Computed values

1. bare Ru(0001) vs. a-HfO2 (6.7 OH/nm²), initial uptake of (cyclopentadienyl)tris(dimethylamido)hafnium after the inhibitor butylamine (100 Pa; a full layer wherever it stays), precursor at 10 Pa: transition-state theory on r²SCAN+rVV10 (no better than guessing on published processes) (remark: this method missed its lab check on sticking probabilities; first steps on ideal surfaces, not a film's selectivity; one patch of a glass that a learned potential made; this approach missed its lab check on selectivity; uptake on Ru(0001) may be too high) log10 uptake rate on Ru(0001) minus log10 uptake rate on HfO2 at 150 °C -13.9